First-principles data

monoclinic HfO2, interstitial Rh (Rh_i), lowest formation energy configuration for each q; HSE06 hybrid DFT (remark: not checked against measurements); defect level E(+1/-1) − Ev, hydrostatic strain with ΔV/V₀ = -1.5% 4.267 eV; defect level E(+1/-1) − Ev, hydrostatic strain with ΔV/V₀ = +1.5% 4.282 eV; thermodynamic transition level ε(+1/-1) relative to the valence band maximum under -2% biaxial strain in the (001) plane 4.300 eV; thermodynamic transition level ε(+1/-1) relative to the valence band maximum under +2% biaxial strain in the (001) plane 4.266 eV; thermodynamic transition level ε(+1/-1) relative to the valence band maximum, uniaxial stress along [100] giving -1% strain 4.245 eV; thermodynamic transition level ε(+1/-1) relative to the valence band maximum, uniaxial stress along [100] giving +1% strain 4.293 eV
cubic BAs (F-43m), Be on B's site next to a vacancy of B, in its lowest form at each charge; HSE06 hybrid DFT (remark: the spin is unsure; the pair may not be bound; not checked against measurements); defect level E(-1/-2) − Ev, hydrostatic strain with ΔV/V₀ = -1.5% 1.054 eV; defect level E(-1/-2) − Ev, hydrostatic strain with ΔV/V₀ = +1.5% 1.066 eV; charge transition level ε(-1/-2) relative to the VBM at -2% biaxial strain in the (001) plane, most favorable defect orientation 1.064 eV; charge transition level ε(-1/-2) relative to the VBM at +2% biaxial strain in the (001) plane, most favorable defect orientation 0.893 eV; ε(-1/-2) − E_VBM for the lowest-energy orientation under [110] uniaxial stress at -1% strain 0.957 eV; ε(-1/-2) − E_VBM for the lowest-energy orientation under [110] uniaxial stress at +1% strain 0.993 eV
Si, Cr-Au pair (Cr_i–Au_Si), lowest formation energy configuration for each q; HSE06 hybrid DFT (remark: the spin is unsure); defect level E(+1/0) − Ev, hydrostatic strain with ΔV/V₀ = -1.5% 0.240 eV; defect level E(+1/0) − Ev, hydrostatic strain with ΔV/V₀ = +1.5% 0.256 eV; charge transition level ε(+1/0) relative to the VBM at -2% biaxial strain in the (001) plane, most favorable defect orientation 0.131 eV; charge transition level ε(+1/0) relative to the VBM at +2% biaxial strain in the (001) plane, most favorable defect orientation 0.097 eV; ε(+1/0) − E_VBM for the lowest-energy orientation under [110] uniaxial stress at -1% strain 0.149 eV; ε(+1/0) − E_VBM for the lowest-energy orientation under [110] uniaxial stress at +1% strain 0.192 eV
rhombohedral LaAlO3, N-Ca pair (N_O–Ca_La), lowest formation energy configuration for each q; HSE06 hybrid DFT (remark: rough, as the host's stress is far from linear; the supercell may bias an open shell's anisotropy; depends on the cell's size; its two charges lie on unlike sites or axes; not checked against measurements); defect level E(+4/+3) − Ev, hydrostatic strain with ΔV/V₀ = -1.5% 0.507 eV; defect level E(+4/+3) − Ev, hydrostatic strain with ΔV/V₀ = +1.5% 0.638 eV
ordered Hf0.5Zr0.5O2 (#7), vacancy-La pair (v_O–La_Hf), ordered alloy, lowest-energy configuration for each charge state; HSE06 hybrid DFT (remark: the supercell may bias an open shell's anisotropy; not checked against measurements); defect level E(+1/0) − Ev, hydrostatic strain with ΔV/V₀ = -1.5% 3.928 eV; defect level E(+1/0) − Ev, hydrostatic strain with ΔV/V₀ = +1.5% 3.924 eV; thermodynamic transition level ε(+1/0) relative to the valence band maximum under -2% biaxial strain in the (001) plane 3.979 eV; thermodynamic transition level ε(+1/0) relative to the valence band maximum under +2% biaxial strain in the (001) plane 3.896 eV; thermodynamic transition level ε(+1/0) relative to the valence band maximum, uniaxial stress along [100] giving -1% strain 3.895 eV; thermodynamic transition level ε(+1/0) relative to the valence band maximum, uniaxial stress along [100] giving +1% strain 3.950 eV
GaAs, Rh substituting for Ga (Rh_Ga), lowest formation energy configuration for each q; HSE06 hybrid DFT (remark: the spin is unsure); defect level E(0/-1) − Ev, hydrostatic strain with ΔV/V₀ = -1.5% 0.658 eV; defect level E(0/-1) − Ev, hydrostatic strain with ΔV/V₀ = +1.5% 0.628 eV; charge transition level ε(0/-1) relative to the VBM at -2% biaxial strain in the (001) plane, most favorable defect orientation 0.657 eV; charge transition level ε(0/-1) relative to the VBM at +2% biaxial strain in the (001) plane, most favorable defect orientation 0.607 eV; ε(0/-1) − E_VBM for the lowest-energy orientation under [110] uniaxial stress at -1% strain 0.628 eV; ε(0/-1) − E_VBM for the lowest-energy orientation under [110] uniaxial stress at +1% strain 0.635 eV
β-Ga2O3, Si-Fe pair (Si_Ga–Fe_Ga), lowest formation energy configuration for each q; HSE06 hybrid DFT (remark: the supercell may bias an open shell's anisotropy; its two charges lie on unlike sites or axes; not checked against measurements); defect level E(+1/0) − Ev, hydrostatic strain with ΔV/V₀ = -1.5% 3.367 eV; defect level E(+1/0) − Ev, hydrostatic strain with ΔV/V₀ = +1.5% 3.269 eV; thermodynamic transition level ε(+1/0) relative to the valence band maximum under -2% biaxial strain in the (001) plane 3.429 eV; thermodynamic transition level ε(+1/0) relative to the valence band maximum under +2% biaxial strain in the (001) plane 3.087 eV; thermodynamic transition level ε(+1/0) relative to the valence band maximum, uniaxial stress along [100] giving -1% strain 3.326 eV; thermodynamic transition level ε(+1/0) relative to the valence band maximum, uniaxial stress along [100] giving +1% strain 3.307 eV
wurtzite GaN (P63mc), Cd on Ga's site next to Cd on Ga's site, in its lowest form at each charge; HSE06 hybrid DFT (remark: not checked against measurements); defect level E(0/-1) − Ev, hydrostatic strain with ΔV/V₀ = -1.5% 0.464 eV; defect level E(0/-1) − Ev, hydrostatic strain with ΔV/V₀ = +1.5% 0.455 eV; thermodynamic transition level ε(0/-1) relative to the valence band maximum under -2% biaxial strain in the (001) plane 0.484 eV; thermodynamic transition level ε(0/-1) relative to the valence band maximum under +2% biaxial strain in the (001) plane 0.309 eV; ε(0/-1) − E_VBM for the lowest-energy orientation under [100] uniaxial stress at -1% strain 0.448 eV; ε(0/-1) − E_VBM for the lowest-energy orientation under [100] uniaxial stress at +1% strain 0.433 eV
Ge, substitutional Se atom (Se_Ge), lowest formation energy configuration for each q; HSE06 hybrid DFT; defect level E(+2/+1) − Ev, hydrostatic strain with ΔV/V₀ = -1.5% 0.254 eV; defect level E(+2/+1) − Ev, hydrostatic strain with ΔV/V₀ = +1.5% 0.236 eV; thermodynamic transition level ε(+2/+1) relative to the valence band maximum under -2% biaxial strain in the (001) plane 0.148 eV; thermodynamic transition level ε(+2/+1) relative to the valence band maximum under +2% biaxial strain in the (001) plane 0.042 eV; thermodynamic transition level ε(+2/+1) relative to the valence band maximum, uniaxial stress along [110] giving -1% strain 0.176 eV; thermodynamic transition level ε(+2/+1) relative to the valence band maximum, uniaxial stress along [110] giving +1% strain 0.192 eV
4H-SiC, Ga-B pair (Ga_Si–B_Si), lowest formation energy configuration for each q; HSE06 hybrid DFT (remark: the pair may not be bound; not checked against measurements); defect level E(-1/-2) − Ev, hydrostatic strain with ΔV/V₀ = -1.5% 1.070 eV; defect level E(-1/-2) − Ev, hydrostatic strain with ΔV/V₀ = +1.5% 1.051 eV; thermodynamic transition level ε(-1/-2) relative to the valence band maximum under -2% biaxial strain in the (001) plane 1.069 eV; thermodynamic transition level ε(-1/-2) relative to the valence band maximum under +2% biaxial strain in the (001) plane 0.911 eV; ε(-1/-2) − E_VBM for the lowest-energy orientation under [100] uniaxial stress at -1% strain 1.026 eV; ε(-1/-2) − E_VBM for the lowest-energy orientation under [100] uniaxial stress at +1% strain 1.028 eV
cubic diamond (C), Sn-B pair (Sn_C–B_C), lowest formation energy configuration for each q; HSE06 hybrid DFT (remark: the pair may not be bound); defect level E(0/-1) − Ev, hydrostatic strain with ΔV/V₀ = -1.5% 2.500 eV; defect level E(0/-1) − Ev, hydrostatic strain with ΔV/V₀ = +1.5% 2.432 eV; charge transition level ε(0/-1) relative to the VBM at -2% biaxial strain in the (001) plane, most favorable defect orientation 2.424 eV; charge transition level ε(0/-1) relative to the VBM at +2% biaxial strain in the (001) plane, most favorable defect orientation 2.154 eV; ε(0/-1) − E_VBM for the lowest-energy orientation under [110] uniaxial stress at -1% strain 2.480 eV; ε(0/-1) − E_VBM for the lowest-energy orientation under [110] uniaxial stress at +1% strain 2.425 eV
beta-Si3N4, P-Mg pair (P_Si–Mg_Si), lowest formation energy configuration for each q; HSE06 hybrid DFT (remark: the supercell may bias an open shell's anisotropy; not checked against measurements); defect level E(+1/0) − Ev, hydrostatic strain with ΔV/V₀ = -1.5% 0.085 eV; defect level E(+1/0) − Ev, hydrostatic strain with ΔV/V₀ = +1.5% 0.096 eV; thermodynamic transition level ε(+1/0) relative to the valence band maximum under -2% biaxial strain in the (001) plane 0.063 eV; thermodynamic transition level ε(+1/0) relative to the valence band maximum under +2% biaxial strain in the (001) plane 0.119 eV; ε(+1/0) − E_VBM for the lowest-energy orientation under [100] uniaxial stress at -1% strain 0.079 eV; ε(+1/0) − E_VBM for the lowest-energy orientation under [100] uniaxial stress at +1% strain 0.086 eV
cubic Sc2O3 (Ia-3), Mg on Sc's site next to a vacancy of O, in its lowest form at each charge; HSE06 hybrid DFT (remark: the supercell may bias an open shell's anisotropy; not checked against measurements); defect level E(0/-1) − Ev, hydrostatic strain with ΔV/V₀ = -1.5% 4.669 eV; defect level E(0/-1) − Ev, hydrostatic strain with ΔV/V₀ = +1.5% 4.642 eV; charge transition level ε(0/-1) relative to the VBM at -2% biaxial strain in the (001) plane, most favorable defect orientation 4.603 eV; charge transition level ε(0/-1) relative to the VBM at +2% biaxial strain in the (001) plane, most favorable defect orientation 4.544 eV; ε(0/-1) − E_VBM for the lowest-energy orientation under [110] uniaxial stress at -1% strain 4.650 eV; ε(0/-1) − E_VBM for the lowest-energy orientation under [110] uniaxial stress at +1% strain 4.641 eV